Calculated properties

Hf2STe3 [C2/m], neutral Hf-on-Te antisite (site 2 of 3), 36-atom cell
functional: r²SCAN+D3(BJ)
mean outward shift of the defect site's first shell of neighbours: 0.035 Å
largest shift of a host atom: 0.351 Å